low-density a-InGaZnO4 model with ρ = 5.53 g·cm⁻³, In atom (bonded to 5 O and 1 H; to 6 O without the defect; 1.92 Å from the defect) at an O vacancy holding two H (charge 0; as two H on metals; the missing O was bonded to 2 In and 1 Zn; nearest metals In at 2.0 Å, Zn at 2.1 Å, In at 2.1 Å, Zn at 3.6 Å and Zn at 3.6 Å) | LAK on r2SCAN geometries (remark: such values missed their lab check, which had only other elements; a learned potential made the glass) | ¹¹⁵In C_Q: -125 MHz